Task: estimate the HISS result for La replacing Hf (La_Hf) in monoclinic HfO₂ (net spin 1 μB at charge 0 and 0 μB at charge -1).
Answer: mass-weighted atomic displacement between the relaxed 0 and -1 charge states 3.62 amu^½ Å and maximum displacement of any atom between the q = 0 and q = -1 geometries 0.26 Å